Simulation summary

* initially bare Al(110), after adsorbing 6.7 S per nm², reaction S(g) → S(surface), 0.90 nm² cell: r2SCAN+rVV10 (remark: this method missed its lab check; a rebuilt layer, which a real surface needn't reach) mean reaction energy (from zero up to this coverage) -5.17 eV
* gas-phase reaction Ru(C6H6) + C6H5OH → RuH(OC6H5)(C6H6), second reactant: a molecular model of a phenolic hydroxyl; surface modeled: an oxidised carbon mask, or a resist: PW6B95-D3(BJ)//ωB97X-D3(BJ) (ωB97X-V for some structures) (remark: not checked against measurements; another of the model's groups binds in the highest saddle, which may lie too low) activation enthalpy at 298 K (from separated reactants, triplet path) 13.2 kJ/mol
* CH$_3$CH$_2$CH$_2$(a) → CH$_3$CHCH$_2$(a) + H(a) on the Ir(111) facet: rev-vdW-DF2 (remark: not checked against measurements) reaction energy (each species adsorbed separately) -0.36 eV
* aqueous reaction in which H$_3$PO$_4$ breaks the Sn-O bond of the Sn(CH$_3$)(OH)$_2$-OSn(OH)$_2$CH$_3$ cluster (a model for a tin-oxo metal oxide resist), 3 further explicit waters, etchant at 1 mol/L, a path on which the metal first binds the new group: r2SCAN-D4/SMD//B3LYP-D4 (remark: this method missed its lab check; no saddle was found, so a constrained structure stands in for it; includes the metal's uptake of water; the metal may hold too few waters; forms with a further bridge, which can be much lower, were left out) Gibbs energy of the first transition state relative to the separated reactants (Sn-O forms, 25 °C) -23.5 kJ/mol, Gibbs energy of the third transition state relative to the separated reactants (Sn-O breaks, 25 °C) -32.4 kJ/mol
* the gas-phase reaction Ti(CH3)2Cp2 → Ti(CH3)Cp2 + CH3: a collision-limit estimate on CCSD(T)//PBE0-D3(BJ) with Lindemann falloff (remark: not checked against measurements) log10 of an upper bound on the rate constant in s⁻¹ (300 °C, in 100 Pa of N2) 1.9
* ferroelectric lithium niobate in R3c, #161, copper replacing lithium: G₀W₀@r2SCAN + r2SCAN relaxation energies (remark: less sure for a partly filled d or f shell; the carriers may be the host's own; a charge may not be stable; the host's gap is unsure; not converged with the cell's size; not checked against measurements) transition level above valence band (+4/+3) 0.55 eV
* clean (100) surface of silicon with p(2×2) ordering of buckled dimers, N atom (in C2H6N; bonded to 2 C, and to Si of the surface) of reacted SiH(NMe2)3 (split into C4H13N2Si (on Si) and C2H6N (on Si)), coverage 0.85 per nm²: PBEsol ΔSCF on r2SCAN+rVV10 geometries (remark: not checked against measurements; other products may be lower) core-level N 1s binding-energy shift (relative to N bonded to 2 C and Si in gaseous SiH(NMe2)3) -0.48 eV
* C–C bond cleavage in C2* to give 2 C* on Mo(111): harmonic transition-state theory on optB88-vdW//rev-vdW-DF2 (remark: the same calculation in rev-vdW-DF2 missed its lab check on barriers) log10 of the forward rate constant in s⁻¹ (200 °C) -7.6, log10 of the forward rate constant in s⁻¹ (300 °C) -4.0, log10 of the forward rate constant in s⁻¹ (400 °C) -1.5, log10 of the backward rate constant in s⁻¹ (300 °C, per site at unit coverages) 2.4
* gaseous SiHFClI, name: chlorofluoroiodosilane: CCSD(T)//ωB97X-D3(BJ) vertical ionization energy 10.26 eV, adiabatic ionization energy 9.88 eV
* clean Ru(0001) surface, full inhibitor layer of diethyl disulfide (bound by Et2S2 → 2 C2H5S*), 1.57 nm² cell, 2.5 molecules per nm²: r2SCAN+rVV10 mean length of the S-Ru bonds to the surface 2.32 Å, mean Bader charge of a molecule's largest adsorbed fragment -0.36 e, change in the cell's dipole moment from the uninhibited surface (positive if its positive end points outward) 2.01 e Å
* amorphous InGaZnO4 with 6.9 OH per nm², full inhibitor layer of aniline (bound by aniline + OH* → C6H6N* + H2O), 1.16 nm² cell, 4.3 molecules per nm²: rev-vdW-DF2//r2SCAN+rVV10 (remark: r2SCAN+rVV10 missed its lab check on layers' densities and losses; one patch of a glass that a learned potential made; sensitive to the site; the slab has a lower form) mean reaction energy per molecule -0.02 eV, reaction energy of putting back the most weakly held molecule 0.18 eV
* amorphous In-Zn oxide (In:Zn = 1:2), interstitial H (charge 0; with a neutral H atom or a hole on O): LAK on r2SCAN geometries (remark: not checked against measurements; a learned potential made the glass; such forms are almost never the stable ones; some sites aren't minima in HSE06; most sites ionize in HSE06) standard deviation of the whole ESR pattern from In, Ga and H hyperfine splittings (mean over 12 sites) 17.2 mT, standard deviation of the whole ESR pattern from In, Ga and H hyperfine splittings (lowest of 12 sites) 10.7 mT, standard deviation of the whole ESR pattern from In, Ga and H hyperfine splittings (highest of 12 sites) 25.7 mT, scatter (1σ) of the standard deviation of the whole ESR pattern from In, Ga and H hyperfine splittings (over 12 sites) 4.5 mT
* a-InGaZnO (In:Ga:Zn = 1:1:2) with one O atom replaced by N, at an O site originally bonded to Zn at 1.93 Å, Zn at 2.01 Å, In at 2.08 Å, Zn at 2.11 Å: HISS (remark: a learned potential made the glass; not checked against measurements, and a related check on crystals missed; a single hole may be bound too weakly; one site in one model) effective correlation energy U 0.66 eV
* single O$_2$ molecule in an interstitial position in amorphous 2:1 In-Ga oxide, at a site beside a void where it rests at charge 0 as a triplet O2 molecule, with O bonded to In at 2.46 Å, and O bonded to no metal: HSE06 (relaxed in HSE06) (remark: a learned potential made the glass; not checked against measurements, and a related check on crystals missed; one site in one model) transition level below conduction band (0/-2) 1.10 eV, transition level below conduction band (0/-1) 1.40 eV, transition level below conduction band (-1/-2) 0.81 eV
* the aqueous oxidation of the Ge-Si bond of GeF3-SiH3 (a cluster model of SiGe) by HO2⁻, 3 further explicit waters, etchant at 1 mol/L, multistep oxidation: ωB97M-V/SMD//B3LYP-D4 (remark: this method missed its lab check) Gibbs energy of the reactant complex relative to the separated reactants (25 °C) 24.1 kJ/mol, Gibbs energy of the intermediate relative to the separated reactants (with the bond broken and nothing in its place, 25 °C) -142.6 kJ/mol, Gibbs energy of the second transition state relative to the separated reactants (Ge-O forms and O-O breaks, 25 °C) -64.4 kJ/mol, Gibbs energy of the product complex relative to the separated reactants (25 °C) -518.8 kJ/mol
* anatase-phase TiO$_2$ with 2 Al substituted for Ti and 1 O atom removed in a cell of 8 formula units, lowest arrangement found, (001) film at 0% biaxial strain, space group P-1: LDA (remark: not checked against measurements; the anatase cell is partly reconstructed; its symmetry isn't settled) strain energy relative to the stress-free cell 0.0 meV per formula unit, mean in-plane stress (positive if tensile) 0.0 GPa
* TiRuGe in Ima2, #46, r2SCAN structure, axes c < a < b: LAK ballistic conductance per area (across the (001) plane) 0.130 ×10¹⁵ S/m², ballistic conductance per area (across the (100) plane) 0.235 ×10¹⁵ S/m², ballistic conductance per area (across the (010) plane) 0.0951 ×10¹⁵ S/m², ballistic conductance per area (across the (110) plane) 0.216 ×10¹⁵ S/m², ballistic conductance per area (across the (101) plane) 0.192 ×10¹⁵ S/m², ballistic conductance per area (across the (011) plane) 0.130 ×10¹⁵ S/m²
* β-phase ZrF$_4$(100), ligand transfer F* + AlCl(CH3)2 → Cl* + AlF(CH3)2, which hands Cl to a top Zr atom (originally bonded to 6 F), 1.54 nm² cell: RPBE//r2SCAN+rVV10 (remark: not checked against measurements) adsorption energy before reaction (negative if bound) -0.25 eV, reaction energy (from the separated reactants to the separated products) 0.18 eV, reaction energy (from the separated reactants to the adsorbed products, before desorption) -0.24 eV, desorption energy of the gaseous product 0.41 eV
* Sc-doped monoclinic ZrO$_2$ (P21/c) with Sc on 6.25% of cation sites and charge-compensating vacancies on 1.56% of O sites, clamped to the polar phase's (111) plane at -1% biaxial strain, in its own lowest orientation, one quasi-random Zr30Sc2O63 cell: HSE06 on r2SCAN+rVV10 geometries (remark: not checked against measurements; the monoclinic phase is strongly distorted) energy relative to the polar Pca21 film 1.1 meV per formula unit
* a-MoO$_3$ surface (4.1 OH nm⁻²) representing the native oxide of molybdenum, reaction [C6H6N]* + MoCl5 → Cl* + [C6H6N]MoCl4 at a full inhibitor layer of aniline (bound by aniline + OH* → C6H6N* + H2O; 2.7 per nm²), 1.46 nm² cell: rev-vdW-DF2//r2SCAN+rVV10 (remark: not checked against measurements; a structure isn't fully relaxed; one patch of a glass that a learned potential made) reaction energy (from the separated reactants to the separated products) 0.22 eV
* gas-phase reaction SiCl3(Me-amd) → SiCl2(Me-amd) + Cl, Me-amd: N,N'-dimethylacetamidinato: ωB97M-V//PBE0-D3(BJ) bond dissociation enthalpy at 298 K 458.8 kJ/mol, Gibbs energy of reaction at 298 K and 1 bar 413 kJ/mol, Gibbs energy of reaction at 500 K and 1 bar 382 kJ/mol, Gibbs energy of reaction at 700 K and 1 bar 351 kJ/mol
* gaseous LaCl, name: lanthanum monochloride: CCSD(T)//ωB97X-D3(BJ) (remark: a ground state's spin is unsure; not a one-electron transition, so may not be a spectrum's first strong band) vertical ionization energy 5.76 eV
* pair of neutral K and Tl atoms in vacuum, lowest electronic state found, relative to the separate atoms: scalar-relativistic MP2 (remark: not checked against measurements) interaction energy (0.4 Å apart) 4134.7 eV, interaction energy (0.45 Å apart) 2935.0 eV, interaction energy (0.5 Å apart) 2142.1 eV, interaction energy (0.6 Å apart) 1221.5 eV, interaction energy (0.7 Å apart) 720.7 eV, interaction energy (0.8 Å apart) 436.1 eV
* α-cristobalite SiO2(101) with 4.9 single silanols per nm², surface Si atom (bonded to 3 O, and to C of the adsorbate; 1.4 Å below the adsorbate-free surface's top heavy atom) beside reacted CF2 (turned into CHF2O (with OH from the slab, on Si)), coverage 0.61 per nm²: r2SCAN ΔSCF on r2SCAN+rVV10 geometries (remark: its lab check passed, but had no case like this; other products may be lower) core-level Si 2p3/2 binding energy (from the vacuum level of the adsorbate-free surface, calibrated to one measured line) 108.31 eV, core-level Si 2p3/2 binding-energy shift (relative to the substrate's own line) -0.33 eV, initial-state part of the Si 2p3/2 shift (relative to the substrate's own line) -0.19 eV, final-state (screening) part of the Si 2p3/2 shift (relative to the substrate's own line) -0.14 eV
* gas-phase reaction Al(N(CH3)2)2Cl → Al(N(CH3)2)(CH3N)Cl + CH3: a collision-limit estimate on ωB97M-V//PBE0-D3(BJ) with Lindemann falloff (remark: not checked against measurements) log10 of an upper bound on the rate constant in s⁻¹ (300 °C, in 100 Pa of N2) -13.2
* unsupported (001) thin film of brookite-phase TiO$_2$ with 6 cation layers, indexed on a 9.2 × 5.4 × 5.1 Å cell, with 2 × (O replaced by NH) on each face per 50 Å² cell: LDA on r2SCAN+rVV10 geometries (remark: not checked against measurements) surface energy (mean of both faces, relative to the crystal and free NH3 and H2O at 0 K) 1.84 J/m2, energy change from the bare film (per O replaced by NH, taking up NH3 and giving off H2O, negative if favorable) 0.796 eV
* the gas-phase dissociation SiMe3(iBu)⁺ → SiMe3⁺ + iBu: ωB97M-V//ωB97X-D3(BJ) (remark: not checked against measurements) dissociation energy at 0 K 1.19 eV
* clean W(110) surface, MoCl5 adsorbed on a full inhibitor layer of butylamine (bound by BuNH2 → C4H10N* + ½ H2; 6.1 per nm²), less one molecule per cell,, 1.48 nm² cell: optB88-vdW//r2SCAN+rVV10 (remark: not checked against measurements; it binds more strongly between the inhibitors; the adsorbed precursor is ionized, so this holds only at about one per cell) molecular adsorption energy (negative if bound) -1.74 eV
* Si-C bond scission in Si(OH)$_3$-CH$_3$ (low-k SiCOH cluster model) by aqueous OH⁻ in the presence of N(CH$_3$)$_4$⁺, 3 further explicit waters, etchant at 1 mol/L, its parts already together, associative path: LC-ωPBE-D3(BJ)/SMD//B3LYP-D4 (remark: this method missed its lab check) Gibbs energy of the reactant complex relative to the separated reactants (25 °C) -3.7 kJ/mol, Gibbs energy of the first transition state relative to the separated reactants (Si-O forms, 25 °C) 54.0 kJ/mol, Gibbs energy of the intermediate relative to the separated reactants (adduct, 25 °C) 31.6 kJ/mol, Gibbs energy of the second transition state relative to the separated reactants (Si-C breaks and H transfer, 25 °C) 134.4 kJ/mol, Gibbs energy of the product complex relative to the separated reactants (25 °C) -94.1 kJ/mol
* titanium disilicide (TiSi$_2$) in Cmcm, #63, freestanding (001) thin film (t = 0.53 nm), 3 atomic layers, 300 K, current along [100]: PBEsol on rescaled r2SCAN geometries (remark: not checked against measurements) ballistic conductance per width (Fermi level shifted by -0.2 eV) 5.55 G₀/nm, ballistic conductance per width (Fermi level shifted by -0.1 eV) 5.81 G₀/nm, ballistic conductance per width (Fermi level shifted by +0.1 eV) 5.76 G₀/nm, ballistic conductance per width (Fermi level shifted by +0.2 eV) 5.78 G₀/nm
* asymmetric 64° (7 $\bar{5}$ 10)/(3 $\bar{1}$ 22) interface in a bicrystal of C11b WSi$_2$: PBEsol + Landauer transport (remark: the same calculation in r2SCAN missed its lab check on pure metals' clean boundaries; a lower structure may exist; sensitive to the cell, as the crystal has few channels) specific resistance 13.5 fΩ m², mean electron reflection probability (incident from the (7 -5 10) grain) 67.6 %, mean electron reflection probability (incident from the (3 -1 22) grain) 69.3 %, Landauer conductance per area 0.05061 ×10¹⁵ S/m²
* Au-for-Ta substitution in amorphous Cu$_{50}$Ta$_{50}$, mean over sites: r2SCAN (remark: not checked against measurements; a learned potential made the glass; only 2 sites gave a value) substitution energy (against bulk Au and bulk Ta) 0.07 eV